Relaxed structures from a DFT study of NbBr5 adsorbed on Si-terminated NbSi2(10-12) precovered with 9.8 H per nm²

They can include metastable forms and reference structures, such as a clean host or a free molecule. Learned potentials proposed many of the starting structures, and made any amorphous part.

A slab (Br5H15Nb28Si60), relaxed in rev-vdW-DF2 with the first 45 atoms held:
108
Lattice="14.3393 0 0 -4.658 10.7008 0 0 0 27.5" pbc="T T F"
Si 10.837 1.617 6
Si 6.56 2.243 6.037
Si -0.275 5.184 6
Si 9.787 5.81 6.037
Si 2.952 8.751 6
Si -1.325 9.377 6.037
Si 13.782 0.504 6.487
Si 2.67 4.071 6.487
Si 5.897 7.638 6.487
Nb 8.364 0.541 6.881
Si 4.105 1.081 6.863
Nb 11.592 4.108 6.881
Si 7.332 4.648 6.863
Nb 0.479 7.674 6.881
Si 10.559 8.215 6.863
Nb 0.284 2.986 7.313
Nb 3.511 6.553 7.313
Nb 6.738 10.12 7.313
Nb 1.702 0.082 7.744
Nb 4.929 3.648 7.744
Nb 8.156 7.215 7.744
Si 9.119 3.031 7.763
Si -1.993 6.598 7.763
Si 1.234 10.165 7.763
Si 12.238 1.901 8.138
Si 1.126 5.468 8.138
Si 4.353 9.035 8.138
Si 6.803 2.023 8.588
Si 2.526 2.649 8.626
Si 10.03 5.59 8.588
Si 5.753 6.216 8.626
Si -1.082 9.157 8.588
Si 8.981 9.783 8.626
Si 9.748 0.911 9.076
Si -1.364 4.478 9.076
Si 1.863 8.045 9.076
Nb 4.331 0.947 9.47
Si 0.071 1.487 9.451
Nb 7.558 4.514 9.47
Si 3.298 5.054 9.451
Nb 10.785 8.081 9.47
Si 6.525 8.621 9.451
Nb 10.589 3.393 9.901
Nb -0.523 6.96 9.901
Nb 2.704 10.526 9.901
Nb 12.009 0.475 10.297
Si 5.083 3.441 10.321
Nb 0.886 4.048 10.294
Si 8.315 7.001 10.331
Nb 4.109 7.612 10.295
Si -2.801 10.565 10.335
Si 8.231 2.286 10.707
Si 11.444 5.853 10.733
Si 0.335 9.424 10.674
Si 2.727 2.424 11.186
Si 12.829 3.058 11.235
Si 5.93 5.992 11.216
Si 1.734 6.602 11.171
Si 9.191 9.538 11.199
Si 4.972 10.17 11.178
Si 5.745 1.31 11.635
Si 8.981 4.865 11.65
Si -2.173 8.476 11.68
Nb 0.291 1.378 12.051
Si 10.501 1.815 12.124
Nb 3.51 4.901 12.06
Si -0.759 5.473 12.13
Nb 6.713 8.454 12.089
Si 2.56 8.984 12.108
Nb 3.377 0.248 12.443
Nb 6.591 3.786 12.478
Nb 9.848 7.347 12.513
Nb 7.989 0.786 12.838
Si 1.1 4.044 12.843
Nb 0.073 7.993 12.83
Si 12.289 0.05 12.911
Nb 11.213 4.391 12.935
Si 4.224 7.34 12.896
Si 4.289 2.699 13.135
Si 7.527 6.271 13.127
Si -3.68 9.866 13.147
H 1.014 2.602 13.527
Si 8.882 3.076 13.457
Si 1.029 10.309 13.473
Si 12.579 2.238 13.651
Si -2.191 6.817 13.719
H 3.595 4.041 13.811
Si 1.864 6.149 13.796
H 6.84 7.615 13.829
Si 4.908 9.467 13.782
H 5.701 2.929 14.012
H 6.827 5.153 14.049
H 8.91 6.53 14.026
H 9.997 8.684 14.041
H 3.635 1.588 14.091
H 9.133 0.345 14.253
H -1.784 4.508 14.293
H -1.174 8.026 14.274
H 6.711 0.397 14.438
H 1.061 7.531 14.357
H 2.212 5.854 15.225
H 5.15 9.192 15.242
Br 9.754 4.227 15.417
Nb 12.422 3.529 15.899
Br 11.675 1.06 16.144
Br -1.892 6.242 16.203
Br 0.501 3.383 16.283
Br 11.717 3.611 18.333

A slab (Br5H15Nb28Si60), relaxed in rev-vdW-DF2 with the first 45 atoms held:
108
Lattice="14.3393 0 0 -4.658 10.7008 0 0 0 27.5" pbc="T T F"
Si 10.837 1.617 6
Si 6.56 2.243 6.037
Si -0.275 5.184 6
Si 9.787 5.81 6.037
Si 2.952 8.751 6
Si -1.325 9.377 6.037
Si 13.782 0.504 6.487
Si 2.67 4.071 6.487
Si 5.897 7.638 6.487
Nb 8.364 0.541 6.881
Si 4.105 1.081 6.863
Nb 11.592 4.108 6.881
Si 7.332 4.648 6.863
Nb 0.479 7.674 6.881
Si 10.559 8.215 6.863
Nb 0.284 2.986 7.313
Nb 3.511 6.553 7.313
Nb 6.738 10.12 7.313
Nb 1.702 0.082 7.744
Nb 4.929 3.648 7.744
Nb 8.156 7.215 7.744
Si 9.119 3.031 7.763
Si -1.993 6.598 7.763
Si 1.234 10.165 7.763
Si 12.238 1.901 8.138
Si 1.126 5.468 8.138
Si 4.353 9.035 8.138
Si 6.803 2.023 8.588
Si 2.526 2.649 8.626
Si 10.03 5.59 8.588
Si 5.753 6.216 8.626
Si -1.082 9.157 8.588
Si 8.981 9.783 8.626
Si 9.748 0.911 9.076
Si -1.364 4.478 9.076
Si 1.863 8.045 9.076
Nb 4.331 0.947 9.47
Si 0.071 1.487 9.451
Nb 7.558 4.514 9.47
Si 3.298 5.054 9.451
Nb 10.785 8.081 9.47
Si 6.525 8.621 9.451
Nb 10.589 3.393 9.901
Nb -0.523 6.96 9.901
Nb 2.704 10.526 9.901
Nb 11.997 0.473 10.279
Si 5.073 3.436 10.329
Nb 0.883 4.058 10.275
Si 8.319 7.004 10.337
Nb 4.114 7.611 10.289
Si -2.804 10.567 10.34
Si 8.229 2.288 10.709
Si 11.46 5.849 10.746
Si 0.331 9.422 10.685
Si 2.695 2.427 11.229
Si 12.832 3.046 11.196
Si 5.927 5.992 11.228
Si 1.735 6.59 11.173
Si 9.17 9.538 11.193
Si 4.971 10.169 11.18
Si 8.994 4.87 11.649
Si 5.722 1.294 11.651
Si -2.165 8.462 11.667
Nb 0.274 1.352 12.022
Si 10.522 1.809 12.142
Nb 3.494 4.896 12.074
Si -0.684 5.442 12.13
Nb 6.729 8.463 12.086
Si 2.56 8.974 12.099
Nb 3.344 0.242 12.54
Nb 6.597 3.782 12.478
Nb 9.861 7.363 12.533
Nb 7.978 0.779 12.834
Nb 0.097 7.958 12.814
Si 12.27 0.093 12.907
Si 1.033 3.771 12.874
Nb 11.233 4.394 12.946
Si 4.236 7.316 12.89
Si 4.292 2.72 13.149
Si 7.539 6.276 13.132
Si -3.642 9.887 13.167
Si 8.896 3.065 13.445
Si 1.028 10.277 13.501
Si 12.749 2.337 13.613
Si 1.689 5.955 13.743
Si -2.174 6.813 13.709
H 3.606 4.061 13.837
H 6.836 7.613 13.826
Si 4.895 9.439 13.771
H 5.71 2.942 14.021
H 8.917 6.539 14.042
H -2.184 10.039 14.04
H 3.651 1.598 14.1
H 6.849 5.151 14.05
H 10.042 8.742 14.08
H 9.116 0.314 14.244
H -1.808 4.574 14.329
H 1.16 7.495 14.278
H -1.068 7.887 14.326
H 6.719 0.375 14.445
H 1.998 5.698 15.191
H 5.152 9.179 15.231
Br 9.768 4.22 15.401
Nb 12.44 3.542 15.914
Br 11.699 1.06 16.028
Br 0.504 3.357 16.335
Br -1.919 6.227 16.275
Br 11.692 3.517 18.332

A slab (Br5H15Nb28Si60), relaxed in rev-vdW-DF2 with the first 45 atoms held:
108
Lattice="14.3393 0 0 -4.658 10.7008 0 0 0 27.5" pbc="T T F"
Si 10.837 1.617 6
Si 6.56 2.243 6.037
Si -0.275 5.184 6
Si 9.787 5.81 6.037
Si 2.952 8.751 6
Si -1.325 9.377 6.037
Si 13.782 0.504 6.487
Si 2.67 4.071 6.487
Si 5.897 7.638 6.487
Nb 8.364 0.541 6.881
Si 4.105 1.081 6.863
Nb 11.592 4.108 6.881
Si 7.332 4.648 6.863
Nb 0.479 7.674 6.881
Si 10.559 8.215 6.863
Nb 0.284 2.986 7.313
Nb 3.511 6.553 7.313
Nb 6.738 10.12 7.313
Nb 1.702 0.082 7.744
Nb 4.929 3.648 7.744
Nb 8.156 7.215 7.744
Si 9.119 3.031 7.763
Si -1.993 6.598 7.763
Si 1.234 10.165 7.763
Si 12.238 1.901 8.138
Si 1.126 5.468 8.138
Si 4.353 9.035 8.138
Si 6.803 2.023 8.588
Si 2.526 2.649 8.626
Si 10.03 5.59 8.588
Si 5.753 6.216 8.626
Si -1.082 9.157 8.588
Si 8.981 9.783 8.626
Si 9.748 0.911 9.076
Si -1.364 4.478 9.076
Si 1.863 8.045 9.076
Nb 4.331 0.947 9.47
Si 0.071 1.487 9.451
Nb 7.558 4.514 9.47
Si 3.298 5.054 9.451
Nb 10.785 8.081 9.47
Si 6.525 8.621 9.451
Nb 10.589 3.393 9.901
Nb -0.523 6.96 9.901
Nb 2.704 10.526 9.901
Nb 12.011 0.472 10.315
Si 5.058 3.431 10.338
Nb 0.885 4.047 10.291
Si 8.301 7.002 10.32
Nb 4.108 7.614 10.287
Si -2.777 10.573 10.349
Si 8.221 2.281 10.688
Si 11.46 5.85 10.709
Si 0.314 9.423 10.707
Si 12.837 3.027 11.192
Si 5.923 5.986 11.222
Si 1.727 6.592 11.173
Si 9.247 9.567 11.185
Si 4.963 10.147 11.179
Si 2.697 2.43 11.265
Si 5.742 1.317 11.626
Si 8.962 4.863 11.658
Si -2.176 8.453 11.742
Nb 0.255 1.319 12.054
Si 10.408 1.856 12.073
Nb 3.503 4.903 12.081
Si -0.664 5.429 12.14
Nb 6.759 8.453 12.105
Si 2.558 8.989 12.079
Nb 3.368 0.242 12.529
Nb 6.605 3.775 12.467
Nb 9.755 7.33 12.496
Nb 7.988 0.803 12.83
Nb 11.204 4.36 12.83
Si 12.053 0.278 12.944
Si 1.013 3.749 12.885
Si 4.239 7.353 12.899
Nb 0.132 7.953 12.867
H 8.434 8.601 13.146
Si 4.297 2.658 13.225
Si 7.49 6.213 13.169
Si -3.69 9.794 13.29
Si 8.921 3.132 13.511
Si -2.307 6.676 13.542
Si 1.045 10.324 13.473
H 0.395 0.634 13.782
Si 12.925 2.321 13.838
H 3.647 4.041 13.845
Si 1.69 5.899 13.75
H 6.696 7.502 13.817
Si 4.947 9.492 13.777
H 5.718 2.914 14.025
H 1.542 7.58 14.046
H 6.78 5.078 14.06
H 8.816 6.567 14.075
H 9.131 0.353 14.246
H 12.312 3.805 14.258
H 6.731 0.414 14.43
H 9.926 3.963 14.448
H 1.864 5.692 15.231
H 5.243 9.247 15.233
Br 2.728 0.164 15.258
H 13.248 2.12 15.292
Br -0.996 7.528 15.378
Nb -3.659 8.75 15.713
Br 8.476 9.743 15.981
Br 10.131 6.425 16.523
Br -2.797 9.297 18.005

A slab (Br5H15Nb28Si60), relaxed in rev-vdW-DF2 with the first 45 atoms held:
108
Lattice="14.3393 0 0 -4.658 10.7008 0 0 0 27.5" pbc="T T F"
Si 10.837 1.617 6
Si 6.56 2.243 6.037
Si -0.275 5.184 6
Si 9.787 5.81 6.037
Si 2.952 8.751 6
Si -1.325 9.377 6.037
Si 13.782 0.504 6.487
Si 2.67 4.071 6.487
Si 5.897 7.638 6.487
Nb 8.364 0.541 6.881
Si 4.105 1.081 6.863
Nb 11.592 4.108 6.881
Si 7.332 4.648 6.863
Nb 0.479 7.674 6.881
Si 10.559 8.215 6.863
Nb 0.284 2.986 7.313
Nb 3.511 6.553 7.313
Nb 6.738 10.12 7.313
Nb 1.702 0.082 7.744
Nb 4.929 3.648 7.744
Nb 8.156 7.215 7.744
Si 9.119 3.031 7.763
Si -1.993 6.598 7.763
Si 1.234 10.165 7.763
Si 12.238 1.901 8.138
Si 1.126 5.468 8.138
Si 4.353 9.035 8.138
Si 6.803 2.023 8.588
Si 2.526 2.649 8.626
Si 10.03 5.59 8.588
Si 5.753 6.216 8.626
Si -1.082 9.157 8.588
Si 8.981 9.783 8.626
Si 9.748 0.911 9.076
Si -1.364 4.478 9.076
Si 1.863 8.045 9.076
Nb 4.331 0.947 9.47
Si 0.071 1.487 9.451
Nb 7.558 4.514 9.47
Si 3.298 5.054 9.451
Nb 10.785 8.081 9.47
Si 6.525 8.621 9.451
Nb 10.589 3.393 9.901
Nb -0.523 6.96 9.901
Nb 2.704 10.526 9.901
Nb 12.01 0.471 10.312
Si 5.057 3.43 10.337
Nb 0.885 4.046 10.291
Si 8.309 6.998 10.325
Nb 4.114 7.61 10.293
Si -2.774 10.582 10.344
Si 8.219 2.285 10.689
Si 11.458 5.848 10.705
Si 0.318 9.423 10.709
Si 12.838 3.027 11.191
Si 1.728 6.589 11.17
Si 9.255 9.582 11.167
Si 4.959 10.157 11.18
Si 2.701 2.43 11.261
Si 5.933 5.987 11.257
Si 5.739 1.315 11.628
Si 8.965 4.875 11.673
Si -2.161 8.465 11.732
Nb 0.255 1.324 12.052
Si 10.406 1.852 12.072
Nb 3.501 4.898 12.081
Si -0.647 5.408 12.124
Nb 6.744 8.466 12.109
Si 2.555 8.993 12.077
Nb 3.372 0.24 12.53
Nb 6.59 3.765 12.461
Nb 9.754 7.371 12.509
Nb 7.985 0.802 12.83
Nb 11.2 4.353 12.825
Si 12.061 0.267 12.939
Si 1.022 3.742 12.892
Si 4.235 7.346 12.9
Nb 0.135 7.945 12.865
H 8.419 8.726 13.015
Si 4.28 2.647 13.237
Si 7.496 6.22 13.169
Si -3.67 9.812 13.261
Si 8.91 3.133 13.499
Si -2.271 6.654 13.48
Si 1.041 10.321 13.482
H 0.356 0.619 13.777
Si 12.9 2.318 13.833
H 3.647 4.042 13.845
Si 1.694 5.892 13.754
H 6.695 7.523 13.829
Si 4.921 9.483 13.78
H 5.711 2.906 14.019
H 6.786 5.081 14.059
H 1.528 7.567 14.063
H 9.132 0.356 14.244
H 12.316 3.824 14.253
H 6.73 0.409 14.435
H 9.911 3.964 14.434
H 9.469 7.589 14.385
H 1.871 5.679 15.233
H 5.208 9.238 15.236
Br 2.637 0.03 15.256
H 13.232 2.12 15.285
Br -1.046 7.473 15.36
Nb 10.529 8.62 15.644
Br 8.39 9.757 15.934
Br 10.098 6.28 16.524
Br -3.017 9.17 17.986

A slab (Br5H15Nb28Si60), relaxed in rev-vdW-DF2 with the first 45 atoms held:
108
Lattice="14.3393 0 0 -4.658 10.7008 0 0 0 27.5" pbc="T T F"
Si 10.837 1.617 6
Si 6.56 2.243 6.037
Si -0.275 5.184 6
Si 9.787 5.81 6.037
Si 2.952 8.751 6
Si -1.325 9.377 6.037
Si 13.782 0.504 6.487
Si 2.67 4.071 6.487
Si 5.897 7.638 6.487
Nb 8.364 0.541 6.881
Si 4.105 1.081 6.863
Nb 11.592 4.108 6.881
Si 7.332 4.648 6.863
Nb 0.479 7.674 6.881
Si 10.559 8.215 6.863
Nb 0.284 2.986 7.313
Nb 3.511 6.553 7.313
Nb 6.738 10.12 7.313
Nb 1.702 0.082 7.744
Nb 4.929 3.648 7.744
Nb 8.156 7.215 7.744
Si 9.119 3.031 7.763
Si -1.993 6.598 7.763
Si 1.234 10.165 7.763
Si 12.238 1.901 8.138
Si 1.126 5.468 8.138
Si 4.353 9.035 8.138
Si 6.803 2.023 8.588
Si 2.526 2.649 8.626
Si 10.03 5.59 8.588
Si 5.753 6.216 8.626
Si -1.082 9.157 8.588
Si 8.981 9.783 8.626
Si 9.748 0.911 9.076
Si -1.364 4.478 9.076
Si 1.863 8.045 9.076
Nb 4.331 0.947 9.47
Si 0.071 1.487 9.451
Nb 7.558 4.514 9.47
Si 3.298 5.054 9.451
Nb 10.785 8.081 9.47
Si 6.525 8.621 9.451
Nb 10.589 3.393 9.901
Nb -0.523 6.96 9.901
Nb 2.704 10.526 9.901
Nb 11.995 0.48 10.277
Si 5.083 3.436 10.321
Nb 0.887 4.055 10.298
Si 8.32 7.001 10.343
Nb 4.11 7.612 10.3
Si -2.803 10.567 10.34
Si 8.226 2.294 10.711
Si 11.434 5.851 10.739
Si 0.335 9.421 10.69
Si 2.726 2.414 11.188
Si 12.831 3.063 11.213
Si 5.947 5.983 11.196
Si 1.739 6.602 11.183
Si 9.182 9.54 11.179
Si 4.96 10.173 11.181
Si 5.732 1.287 11.646
Si 8.942 4.907 11.694
Si -2.179 8.457 11.674
Nb 6.734 8.482 12.004
Nb 0.289 1.367 12.054
Si 10.493 1.824 12.119
Nb 3.515 4.899 12.069
Si -0.758 5.471 12.111
Si 2.578 8.965 12.117
Nb 3.353 0.232 12.525
Nb 6.585 3.778 12.474
Nb 9.832 7.37 12.568
Nb 7.987 0.781 12.84
Si 1.084 3.992 12.845
Nb 0.09 7.96 12.824
Si 12.3 0.032 12.901
Nb 11.21 4.39 12.937
Si 4.322 7.321 12.903
Si 4.295 2.705 13.134
Si 7.457 6.343 13.185
Si -3.653 9.902 13.191
H 1.08 2.513 13.517
Si 8.872 3.081 13.453
Si 1.039 10.275 13.496
Si 12.624 2.276 13.612
Si -2.19 6.816 13.724
H 3.595 4.041 13.821
Si 1.824 6.068 13.804
Si 4.962 9.469 13.772
H 5.7 2.93 14.022
H 8.92 6.497 14.047
H -2.203 10.071 14.047
H 3.645 1.579 14.083
H 6.819 5.15 14.051
H 10.059 8.76 14.117
H 9.16 0.337 14.233
H -1.785 4.55 14.28
H 1.112 7.513 14.332
H -1.099 7.926 14.314
H 6.724 0.367 14.451
H 2.18 5.806 15.237
H 5.21 9.206 15.231
Br 9.77 4.203 15.411
Nb 12.462 3.53 15.869
Br 11.74 1.031 16.003
Br -1.883 6.207 16.247
Br 0.532 3.345 16.293
Br 11.727 3.49 18.297

A slab (Br5H15Nb28Si60, net moment 0.3 μB), relaxed in rev-vdW-DF2 with the first 45 atoms held:
108
Lattice="14.3393 0 0 -4.658 10.7008 0 0 0 27.5" pbc="T T F"
Si 10.837 1.617 6
Si 6.56 2.243 6.037
Si -0.275 5.184 6
Si 9.787 5.81 6.037
Si 2.952 8.751 6
Si -1.325 9.377 6.037
Si 13.782 0.504 6.487
Si 2.67 4.071 6.487
Si 5.897 7.638 6.487
Nb 8.364 0.541 6.881
Si 4.105 1.081 6.863
Nb 11.592 4.108 6.881
Si 7.332 4.648 6.863
Nb 0.479 7.674 6.881
Si 10.559 8.215 6.863
Nb 0.284 2.986 7.313
Nb 3.511 6.553 7.313
Nb 6.738 10.12 7.313
Nb 1.702 0.082 7.744
Nb 4.929 3.648 7.744
Nb 8.156 7.215 7.744
Si 9.119 3.031 7.763
Si -1.993 6.598 7.763
Si 1.234 10.165 7.763
Si 12.238 1.901 8.138
Si 1.126 5.468 8.138
Si 4.353 9.035 8.138
Si 6.803 2.023 8.588
Si 2.526 2.649 8.626
Si 10.03 5.59 8.588
Si 5.753 6.216 8.626
Si -1.082 9.157 8.588
Si 8.981 9.783 8.626
Si 9.748 0.911 9.076
Si -1.364 4.478 9.076
Si 1.863 8.045 9.076
Nb 4.331 0.947 9.47
Si 0.071 1.487 9.451
Nb 7.558 4.514 9.47
Si 3.298 5.054 9.451
Nb 10.785 8.081 9.47
Si 6.525 8.621 9.451
Nb 10.589 3.393 9.901
Nb -0.523 6.96 9.901
Nb 2.704 10.526 9.901
Nb 11.999 0.493 10.305
Si 5.084 3.433 10.331
Nb 0.893 4.059 10.299
Si 8.308 7.016 10.329
Nb 4.114 7.626 10.282
Si -2.817 10.565 10.329
Si 8.219 2.288 10.69
Si 11.456 5.86 10.705
Si 0.33 9.428 10.7
Si 2.71 2.41 11.207
Si 12.84 3.056 11.191
Si 5.927 6.004 11.231
Si 1.724 6.616 11.185
Si 9.168 9.555 11.21
Si 4.964 10.193 11.183
Si 8.966 4.883 11.647
Si 5.684 1.347 11.728
Si -2.188 8.462 11.683
Nb 0.276 1.357 12.009
Nb 3.5 4.931 12.029
Si 10.477 1.845 12.129
Si -0.638 5.412 12.136
Nb 6.713 8.477 12.086
Si 2.556 9.002 12.113
Nb 6.595 3.812 12.446
Nb 3.33 0.206 12.5
Nb 9.825 7.356 12.489
Nb 0.102 7.958 12.841
Si 12.226 0.19 12.919
Nb 7.965 0.83 12.852
Si 1.128 3.739 12.911
Nb 11.218 4.391 12.854
Si 4.25 7.334 12.875
Si 4.166 2.74 13.162
Si 7.518 6.277 13.153
Si -3.675 9.915 13.203
Si 8.916 3.162 13.473
Si -2.185 6.724 13.504
Si 1.002 10.293 13.528
Si 1.704 5.96 13.747
Si 12.843 2.358 13.775
H 6.838 7.634 13.83
Si 4.889 9.506 13.756
H 3.505 1.52 14.014
H 8.926 6.508 14.026
H -2.153 9.993 13.992
H 6.864 5.174 14.106
H 10.058 8.695 14.055
H 9.133 0.396 14.246
H 1.289 7.545 14.222
H 12.373 3.922 14.254
H 6.719 0.414 14.429
H 9.936 3.964 14.438
H -1.169 7.529 14.453
H 13.097 2.095 15.234
H 1.969 5.697 15.205
H 5.094 9.211 15.217
Br 1.819 2.764 16.277
Br 5.239 2.44 16.437
Br 0.156 9.749 16.71
Br -3.255 10.103 16.873
Nb 3.313 0.999 17.192
Br 3.345 1.324 19.566

A slab (Br5H15Nb28Si60), relaxed in rev-vdW-DF2 with the first 45 atoms held:
108
Lattice="14.3393 0 0 -4.658 10.7008 0 0 0 27.5" pbc="T T F"
Si 10.837 1.617 6
Si 6.56 2.243 6.037
Si -0.275 5.184 6
Si 9.787 5.81 6.037
Si 2.952 8.751 6
Si -1.325 9.377 6.037
Si 13.782 0.504 6.487
Si 2.67 4.071 6.487
Si 5.897 7.638 6.487
Nb 8.364 0.541 6.881
Si 4.105 1.081 6.863
Nb 11.592 4.108 6.881
Si 7.332 4.648 6.863
Nb 0.479 7.674 6.881
Si 10.559 8.215 6.863
Nb 0.284 2.986 7.313
Nb 3.511 6.553 7.313
Nb 6.738 10.12 7.313
Nb 1.702 0.082 7.744
Nb 4.929 3.648 7.744
Nb 8.156 7.215 7.744
Si 9.119 3.031 7.763
Si -1.993 6.598 7.763
Si 1.234 10.165 7.763
Si 12.238 1.901 8.138
Si 1.126 5.468 8.138
Si 4.353 9.035 8.138
Si 6.803 2.023 8.588
Si 2.526 2.649 8.626
Si 10.03 5.59 8.588
Si 5.753 6.216 8.626
Si -1.082 9.157 8.588
Si 8.981 9.783 8.626
Si 9.748 0.911 9.076
Si -1.364 4.478 9.076
Si 1.863 8.045 9.076
Nb 4.331 0.947 9.47
Si 0.071 1.487 9.451
Nb 7.558 4.514 9.47
Si 3.298 5.054 9.451
Nb 10.785 8.081 9.47
Si 6.525 8.621 9.451
Nb 10.589 3.393 9.901
Nb -0.523 6.96 9.901
Nb 2.704 10.526 9.901
Si 5.105 3.454 10.318
Nb 0.891 4.068 10.308
Si 8.296 6.995 10.291
Nb 4.112 7.623 10.305
Nb 12.005 0.469 10.395
Si -2.796 10.56 10.352
Si 8.23 2.279 10.716
Si 11.452 5.845 10.711
Si 0.327 9.403 10.709
Si 12.852 3.021 11.128
Si 9.304 9.55 11.109
Si 2.728 2.447 11.178
Si 5.941 6.001 11.217
Si 1.717 6.608 11.158
Si 4.961 10.167 11.239
Si 5.784 1.324 11.621
Si 9.004 4.87 11.601
Si -2.144 8.486 11.673
Si 10.398 1.883 12.014
Si -0.707 5.375 12.019
Si 2.565 8.993 12.046
Nb 0.316 1.328 12.054
Nb 3.472 4.912 12.117
Nb 6.808 8.474 12.112
Nb 3.382 0.307 12.454
Nb 6.634 3.787 12.495
Nb 9.831 7.281 12.468
Nb 7.998 0.789 12.947
Si 1.028 3.828 12.935
Nb 11.253 4.362 12.892
Si 4.267 7.335 12.902
Nb 0.142 7.955 12.948
Si 12.26 0.293 13.034
Si 4.33 2.728 13.124
Si 7.545 6.226 13.126
H 1.609 0.542 13.32
Si 1.014 10.346 13.432
Si 8.943 3.174 13.519
Si -1.185 2.746 13.631
Si -2.259 6.805 13.555
Si 9.366 9.547 13.59
Si 1.815 6.092 13.681
H 3.695 4.083 13.85
H 6.826 7.567 13.815
Si 5.041 9.32 13.864
H 5.758 2.913 14.008
H 8.911 6.471 14.018
H 1.709 7.733 14.006
H 3.693 1.601 14.07
H 6.807 5.139 14.05
H 10.735 7.716 14.09
H 11.574 0.728 14.323
H 8.786 1.789 14.41
H 4.117 10.555 14.367
H 6.662 0.39 14.451
H 9.675 9.794 15.045
Nb -0.715 5.49 15.082
H 5.443 9.159 15.307
Br 11.05 4.811 15.518
Br -0.542 8.178 15.557
Br -0.523 2.789 15.914
Br 1.943 5.713 15.987
Br -0.958 5.66 17.683

A slab (H15Nb27Si60), relaxed in rev-vdW-DF2 with the first 45 atoms held:
102
Lattice="14.3393 0 0 -4.658 10.7008 0 0 0 27.5" pbc="T T F"
Si 10.837 1.617 6
Si 6.56 2.243 6.037
Si -0.275 5.184 6
Si 9.787 5.81 6.037
Si 2.952 8.751 6
Si -1.325 9.377 6.037
Si 13.782 0.504 6.487
Si 2.67 4.071 6.487
Si 5.897 7.638 6.487
Nb 8.364 0.541 6.881
Si 4.105 1.081 6.863
Nb 11.592 4.108 6.881
Si 7.332 4.648 6.863
Nb 0.479 7.674 6.881
Si 10.559 8.215 6.863
Nb 0.284 2.986 7.313
Nb 3.511 6.553 7.313
Nb 6.738 10.12 7.313
Nb 1.702 0.082 7.744
Nb 4.929 3.648 7.744
Nb 8.156 7.215 7.744
Si 9.119 3.031 7.763
Si -1.993 6.598 7.763
Si 1.234 10.165 7.763
Si 12.238 1.901 8.138
Si 1.126 5.468 8.138
Si 4.353 9.035 8.138
Si 6.803 2.023 8.588
Si 2.526 2.649 8.626
Si 10.03 5.59 8.588
Si 5.753 6.216 8.626
Si -1.082 9.157 8.588
Si 8.981 9.783 8.626
Si 9.748 0.911 9.076
Si -1.364 4.478 9.076
Si 1.863 8.045 9.076
Nb 4.331 0.947 9.47
Si 0.071 1.487 9.451
Nb 7.558 4.514 9.47
Si 3.298 5.054 9.451
Nb 10.785 8.081 9.47
Si 6.525 8.621 9.451
Nb 10.589 3.393 9.901
Nb -0.523 6.96 9.901
Nb 2.704 10.526 9.901
Si 5.103 3.448 10.325
Nb 0.892 4.066 10.305
Si 8.301 6.99 10.297
Nb 4.112 7.627 10.31
Nb 11.997 0.468 10.387
Si -2.798 10.548 10.358
Si 8.23 2.28 10.722
Si 11.453 5.852 10.704
Si 0.331 9.414 10.684
Si 12.843 3.006 11.136
Si 1.733 6.634 11.12
Si 9.291 9.543 11.11
Si 2.73 2.44 11.179
Si 5.927 5.989 11.23
Si 4.956 10.178 11.241
Si 5.776 1.304 11.641
Si 8.987 4.842 11.623
Si -2.177 8.461 11.679
Si 10.36 1.933 12.049
Nb 0.303 1.299 12.086
Nb 3.49 4.908 12.108
Si -0.687 5.412 12.126
Nb 6.793 8.476 12.107
Si 2.553 8.986 12.103
Nb 3.385 0.288 12.449
Nb 6.638 3.776 12.49
Nb 9.824 7.263 12.453
Nb 7.998 0.823 12.936
Si 1.067 3.702 12.923
Nb 11.209 4.395 12.859
Si 4.207 7.341 12.927
Nb 0.047 7.965 12.857
Si 12.232 0.283 13.02
Si 4.336 2.726 13.125
Si 7.536 6.225 13.127
H 1.613 0.481 13.314
Si 1.494 5.947 13.425
Si 1.022 10.28 13.479
Si 13.062 2.833 13.556
Si -2.192 6.786 13.647
Si 9.319 9.513 13.594
Si 8.982 3.264 13.69
H 6.8 7.566 13.808
H 3.67 4.053 13.861
Si 5.044 9.328 13.86
H 5.764 2.899 14.007
H 6.809 5.129 14.048
H 8.887 6.49 14.033
H 10.721 7.89 13.964
H 3.71 1.575 14.059
H 11.531 0.735 14.295
H 4.178 10.609 14.345
H 6.68 0.419 14.438
H 8.737 1.803 14.43
H 1.079 7.141 14.437
H 9.566 9.746 15.064
H 5.431 9.161 15.308
